{"compound": "η2-AlCu", "method": "r2SCAN meta-GGA", "remark": "not checked against measurements", "(ħω_p,xx)² along a [eV²]": 37.5, "(ħω_p,yy)² along b [eV²]": 52.5, "square of the intraband plasma energy, zz component [eV²]": 49.4}
{"compound": "γ-TiAl", "space_group": "P4/mmm", "method": "RPBE", "remark": "not checked against measurements", "(ħω_p,a)² [eV²]": 24.0, "cc component of the squared intraband plasma frequency, (ħω_p,cc)² [eV²]": 19.3}
{"compound": "L12 InMg3", "space_group": "Pm-3m", "method": "r2SCAN with spin–orbit coupling", "remark": "not checked against measurements", "(ħω_p)² [eV²]": 59.3}
{"compound": "Heusler InCu2Lu", "method": "r2SCAN with spin–orbit coupling", "remark": "not checked against measurements", "(ħω_p)² [eV²]": 28.0}
{"compound": "Ni5Al3", "space_group": "Cmmm", "system": "with the a axis shorter than b", "method": "DFT (PBEsol)", "remark": "not checked against measurements", "(ħω_p,a)² [eV²]": 19.7, "(ħω_p,b)² [eV²]": 12.1, "cc component of the squared intraband plasma frequency, (ħω_p,cc)² [eV²]": 18.2}
{"compound": "hexagonal Pd5Ca", "space_group": "P6/mmm", "method": "RPBE", "remark": "not checked against measurements", "(ħω_p,a)² [eV²]": 18.5, "cc component of the squared intraband plasma frequency, (ħω_p,cc)² [eV²]": 28.6}
{"compound": "Ti2Rh", "space_group": "I4/mmm", "method": "DFT (PBEsol)", "remark": "not checked against measurements", "(ħω_p,a)² [eV²]": 18.9, "cc component of the squared intraband plasma frequency, (ħω_p,cc)² [eV²]": 11.3}
{"compound": "tetragonal Co2HfSi2", "space_group": "I4/mmm", "method": "r2SCAN with spin–orbit coupling", "remark": "not checked against measurements", "(ħω_p,a)² [eV²]": 13.9, "cc component of the squared intraband plasma frequency, (ħω_p,cc)² [eV²]": 31.9}
{"compound": "orthorhombic NiAl3", "space_group": "Pnma", "method": "RPBE", "remark": "not checked against measurements", "(ħω_p,a)² [eV²]": 20.3, "(ħω_p,b)² [eV²]": 28.7, "cc component of the squared intraband plasma frequency, (ħω_p,cc)² [eV²]": 21.7}
{"compound": "Nb2AlC MAX phase", "space_group": "P63/mmc", "method": "r2SCAN with spin–orbit coupling", "remark": "not checked against measurements", "(ħω_p,a)² [eV²]": 30.8, "cc component of the squared intraband plasma frequency, (ħω_p,cc)² [eV²]": 5.79}
{"compound": "hcp Mg", "method": "RPBE", "remark": "not checked against measurements", "(ħω_p,a)² [eV²]": 55.1, "cc component of the squared intraband plasma frequency, (ħω_p,cc)² [eV²]": 64.6}
{"compound": "B19 WIr", "space_group": "Pmma", "method": "r2SCAN with spin–orbit coupling", "remark": "not checked against measurements", "(ħω_p,a)² [eV²]": 33.4, "(ħω_p,b)² [eV²]": 42.0, "cc component of the squared intraband plasma frequency, (ħω_p,cc)² [eV²]": 32.8}